Calculated properties

The reaction Ge-H* + SiH3Cl → Ge-SiH3* + HCl on 2×1-reconstructed Ge(100) with both atoms of each dimer terminated by one H apiece (1.28 nm² periodic slab model) was studied in HSE06-D3(BJ)//r2SCAN+rVV10 (remark: not checked against measurements), where its E(adsorbed products) − E(separated reactants) equals 0.11 eV, its ΔE, separated reactants → separated products equals 0.33 eV and its gaseous product desorption energy equals 0.21 eV.
The reaction O-H* + O-MoOCl3* → (O)2MoOCl2* + HCl (later ligand exchange; following O-H* + MoOCl4 → O-MoOCl3* + HCl; the grafted Mo is bonded to one O and one OH of the surface) on amorphous SiO2 with 4.1 OH per nm² (1.45 nm² cell) was studied in ωB97M-V//r2SCAN+rVV10 (remark: not checked against measurements; one patch of a glass that a learned potential made), where its reaction energy to the separated products equals 0.62 eV, its reaction energy to the adsorbed products, before desorption equals 0.38 eV and its ΔE_des of the gaseous product equals 0.24 eV.